DFT results

According to HSE, CdAlSbTe [R3m] has a theoretical band gap of 1.62 eV.
At the r²SCAN level, marcasite-type RuN2 shows a volume of 9.0 Å³ per atom.
At the r²SCAN level, V2RuN [P63/mmc] shows a density of 8.10 g/cm³, an energy above competing phases of 47 meV/atom, a cohesive energy of 5.90 eV/atom and a states at Fermi level of 0.57 per eV per atom.
According to r²SCAN+D4, GeTeS [P21/c] has a lattice thermal conductivity in r2SCAN with dispersion forces at 300 K in the best direction of 3.0 W/(m K).
At the r²SCAN+U level, Sr2CuO3 [Immm] shows a net moment of 0.00 μB per atom.
At the r²SCAN level, CaTi(BO3)2 [R-3] shows a lattice thermal conductivity along a at 300 K by the Boltzmann equation in r2SCAN of 9.96 W/(m K), a lattice thermal conductivity along b at 300 K by the Boltzmann equation in r2SCAN of 9.96 W/(m K), a lattice thermal conductivity along c at 300 K by the Boltzmann equation in r2SCAN of 5.91 W/(m K), a free path beyond which half of the heat is carried at 300 K by the Boltzmann equation in r2SCAN of 22.4 nm, a mean lattice thermal conductivity with one isotope of each element at 300 K by the Boltzmann equation in r2SCAN of 8.73 W/(m K) and a share of the heat-carrying phonons' scattering that is by four-phonon collisions at 300 K by the Boltzmann equation in r2SCAN of 4.8 %.
According to HSE, double perovskite Ba2SmSbO6 (remark: 4f levels left out) has a theoretical least direct gap of 5.83 eV and a theoretical band gap with spin-orbit coupling of 5.82 eV.
At the HSE06, on the structure from r²SCAN+rVV10 level, SrGa2As2 [P21/c] shows an electronic permittivity in HSE06 of 11.11.
At the r²SCAN level, Si2ON2 [Cmc21] shows an electronic permittivity of 3.19, a lowest optical vibration at Γ of 185 cm⁻¹, a highest vibration at Γ, with the longitudinal shift of 1228 cm⁻¹ and a mean frequency of the polar vibrations of 596 cm⁻¹.
At the Boltzmann equation in r²SCAN level, RhO2 [Pa-3] (remark: without scattering by electrons or spins; metallic, and in good metals electrons carry most of the heat; the lattice part leaves out scattering by electrons, so may be too high) shows a ratio of the best direction's lattice thermal conductivity to the worst's at 300 K by the Boltzmann equation in r2SCAN of 1.00, a lattice thermal conductivity in its worst direction at 300 K by the Boltzmann equation in r2SCAN of 102.21 W/(m K) and a mean lattice thermal conductivity in r2SCAN at 300 K of 102.2 W/(m K).
According to r²SCAN, the (100) surface plane of Nb8Tc [I4/mmm] has a work function of 3.69 eV.
According to r²SCAN, Sc3GeTe2 [R-3m] has an energy of formation of -1.26 eV per atom.